DFT results

r²SCAN+U+rVV10 run on Cs2CuBrCl3 (I4mm) finished: first-neighbor distance r(Cu–Cl) = 2.28 Å, first-neighbor distance r(Cu–Br) = 2.44 Å, first-neighbor distance r(Cs–Cl) = 3.41 Å
r²SCAN+rVV10 run on C15H13ClN4O (P-1) finished: first-neighbor distance r(H–N) = 1.02 Å, first-neighbor distance r(C–H) = 1.08 Å, first-neighbor distance r(C–O) = 1.24 Å, first-neighbor distance r(C–N) = 1.31 Å, closest C–C contact distance = 1.38 Å, first-neighbor distance r(C–Cl) = 1.74 Å
DFT (r2SCAN) run on ZrIr4Ga3 (P4/mmm) finished: first-neighbor distance r(Ir–Ga) = 2.62 Å, first-neighbor distance r(Zr–Ir) = 2.78 Å
DFT (r2SCAN) run on Ca2MgZn4Ge3 (P-4m2) finished: first-neighbor distance r(Zn–Ge) = 2.44 Å, first-neighbor distance r(Mg–Zn) = 2.63 Å, first-neighbor distance r(Ca–Ge) = 3.16 Å
DFT (r2SCAN) run on cubic Ag2O (Pn-3m) finished: first-neighbor distance r(Ag–O) = 2.06 Å
DFT (r2SCAN) run on Pd3S4 (Fd-3m) finished: first-neighbor distance r(Pd–S) = 2.35 Å
r²SCAN+rVV10 run on TbHoCl3 (C2/m) finished: first-neighbor distance r(Tb–Cl) = 2.70 Å, first-neighbor distance r(Ho–Cl) = 2.72 Å
DFT (r2SCAN) run on Nb6RuZn (I4/mmm) finished: closest Nb–Nb contact distance = 2.80 Å, first-neighbor distance r(Nb–Ru) = 2.80 Å, first-neighbor distance r(Nb–Zn) = 2.80 Å
DFT (r2SCAN) run on SrCu6P2 (P4/mmm) finished: first-neighbor distance r(Cu–P) = 2.28 Å, closest Cu–Cu contact distance = 2.50 Å, first-neighbor distance r(Sr–P) = 3.28 Å
r²SCAN+rVV10 run on BaAuSbSe3 (P21/m) finished: first-neighbor distance r(Au–Se) = 2.71 Å, first-neighbor distance r(Sb–Se) = 2.77 Å, first-neighbor distance r(Ba–Se) = 3.28 Å
r²SCAN+U run on MgFe2O4 (Imma) finished: first-neighbor distance r(Fe–O) = 1.89 Å, first-neighbor distance r(Mg–O) = 2.06 Å
DFT (r2SCAN) run on Rb3In3RuO8 (R-3m) finished: first-neighbor distance r(Ru–O) = 2.05 Å, first-neighbor distance r(In–O) = 2.19 Å, first-neighbor distance r(Rb–O) = 2.84 Å
DFT (r2SCAN) run on AgGa5Al4 (C2/m) finished: first-neighbor distance r(Ga–Al) = 2.61 Å, first-neighbor distance r(Ag–Al) = 2.65 Å
DFT (r2SCAN) run on Sc2FeRuRh4B2 (P4/mbm) finished: first-neighbor distance r(Rh–B) = 2.19 Å, first-neighbor distance r(Ru–B) = 2.21 Å, first-neighbor distance r(Fe–Rh) = 2.59 Å, first-neighbor distance r(Sc–B) = 2.67 Å
DFT (r2SCAN) run on NbV5Ru6 (Cmmm) finished: first-neighbor distance r(V–Ru) = 2.58 Å, first-neighbor distance r(Nb–Ru) = 2.67 Å
r²SCAN+U run on Sr3FeTc2O9 (P-3m1) finished: first-neighbor distance r(Tc–O) = 1.94 Å, first-neighbor distance r(Fe–O) = 1.99 Å, first-neighbor distance r(Sr–O) = 2.75 Å
r²SCAN+rVV10 run on C7H11NO4S (P-1) finished: first-neighbor distance r(H–O) = 0.97 Å, first-neighbor distance r(H–N) = 1.03 Å, first-neighbor distance r(C–H) = 1.08 Å, closest C–C contact distance = 1.38 Å, first-neighbor distance r(O–S) = 1.45 Å
r²SCAN+rVV10 run on TlNpSe2Cl (P2_1/m) finished: first-neighbor distance r(Np–Cl) = 2.57 Å, first-neighbor distance r(Np–Se) = 2.79 Å, first-neighbor distance r(Tl–Cl) = 3.25 Å
DFT (r2SCAN) run on Na3Y2MnSe6 (C2/m) finished: first-neighbor distance r(Mn–Se) = 2.57 Å, first-neighbor distance r(Y–Se) = 2.83 Å, first-neighbor distance r(Na–Se) = 2.94 Å
DFT (r2SCAN) run on YFe2B6 (Immm) finished: closest B–B contact distance = 1.71 Å, first-neighbor distance r(Fe–B) = 2.05 Å, first-neighbor distance r(Y–B) = 2.72 Å
r²SCAN+rVV10 run on magnesium thioindate (MgIn2S4) (I-42m) finished: first-neighbor distance r(Mg–S) = 2.44 Å, first-neighbor distance r(In–S) = 2.47 Å
DFT (r2SCAN) run on Mg2AlSi2 (P-1) finished: closest Si–Si contact distance = 2.40 Å, first-neighbor distance r(Al–Si) = 2.52 Å, first-neighbor distance r(Mg–Si) = 2.72 Å
r²SCAN+rVV10 run on Rb3BaCe2S6 (C2/m) finished: first-neighbor distance r(Ce–S) = 2.81 Å, first-neighbor distance r(Ba–S) = 3.10 Å, first-neighbor distance r(Rb–S) = 3.22 Å
r²SCAN+rVV10 run on GeN2I2 (C2/m) finished: closest N–N contact distance = 1.09 Å, first-neighbor distance r(Ge–I) = 3.00 Å
DFT (r2SCAN) run on Ag2NiGeS4 (P1) finished: first-neighbor distance r(Ge–S) = 2.24 Å, first-neighbor distance r(Ni–S) = 2.25 Å, first-neighbor distance r(Ag–S) = 2.53 Å
DFT (r2SCAN) run on Y2Ru2Sn (Immm) finished: closest Ru–Ru contact distance = 2.39 Å, first-neighbor distance r(Ru–Sn) = 2.76 Å, first-neighbor distance r(Y–Ru) = 3.00 Å
DFT (r2SCAN) run on CaSn5 (P6/mmm) finished: closest Sn–Sn contact distance = 3.03 Å, first-neighbor distance r(Ca–Sn) = 3.23 Å
r²SCAN+rVV10 run on NaTlAu2Te2 (P-3m1) finished: first-neighbor distance r(Au–Te) = 2.70 Å, first-neighbor distance r(Na–Au) = 3.34 Å, first-neighbor distance r(Tl–Te) = 3.55 Å
r²SCAN+rVV10 run on K2NaCdBr5 (Cmc2_1) finished: first-neighbor distance r(Cd–Br) = 2.60 Å, first-neighbor distance r(Na–Br) = 2.89 Å, first-neighbor distance r(K–Br) = 3.15 Å
DFT (r2SCAN) run on Hf2Pd2Zn3 (C2/m) finished: closest Zn–Zn contact distance = 2.43 Å, first-neighbor distance r(Pd–Zn) = 2.56 Å, first-neighbor distance r(Hf–Pd) = 2.74 Å
r²SCAN+rVV10 run on Bi4SnS7 (Cm) finished: first-neighbor distance r(Bi–S) = 2.69 Å, first-neighbor distance r(Sn–S) = 2.71 Å
DFT (r2SCAN) run on LaNiCuIn5 (Imm2) finished: first-neighbor distance r(Ni–In) = 2.54 Å, first-neighbor distance r(Cu–In) = 2.57 Å, first-neighbor distance r(La–Cu) = 3.39 Å